Formula & Space group & System & Functional & Remark & E$_{surf}$ [J/m²] \\
\hline
MnFe3PtNi3 & P4mm & (110) surface, 9.2 Å film & r2SCAN & - & 2.18 \\
(100)-oriented tetragonal Cu$_2$Ni$_3$Co$_2$ surface & I4mm & 6.1 Å slab & PET-OMat-S (machine-learned potential) & - & 2.26 \\
(100)-oriented tetragonal Sn$_4$CdTe$_5$ surface & I4/m & 4.9 Å slab & PBEsol & - & 0.34 \\
(100)-oriented tetragonal CuRh$_3$Mg$_4$ surface & I4/mmm & 6.6 Å slab & r2SCAN+rVV10 & doubtful: it includes the strain energy of another functional's geometry & 1.79 \\
La6In2Sb & P-62m & (10-10) surface, 15.1 Å film & LDA & doubtful: it includes the strain energy of another functional's geometry & 0.96 \\
(100)-oriented tetragonal Nb$_4$N$_5$ surface & I4/m & 6.8 Å slab & PET-OMAD-S (machine-learned potential) & - & 1.86 \\
(100)-oriented orthorhombic perovskite zinc metagermanate surface & - & 10.1 Å slab & PBEsol & - & 1.11 \\
TiNi2Al5 & I4/mmm & (100) surface, 7.8 Å film & MEAM (force field) & - & 1.48 \\
(100)-oriented monoclinic WV$_9$ surface & P2$_1$/m & 14.0 Å slab & r2SCAN & - & 3.09 \\
(10$\bar{1}$0)-oriented hexagonal Al$_3$IrCa$_3$Si$_2$ surface & P$\bar{6}$2m & 5.9 Å slab & HSE06 & doubtful: it includes the strain energy of another functional's geometry & 1.23 \\
(110)-oriented tetragonal NiRhMg$_4$ surface & P4/mmm & 6.6 Å slab & TM & doubtful: it includes the strain energy of another functional's geometry & 1.49 \\
(110)-oriented cubic WV$_3$ surface & Fm$\bar{3}$m & 10.6 Å slab & PET-OMat-S (machine-learned potential) & - & 2.55 \\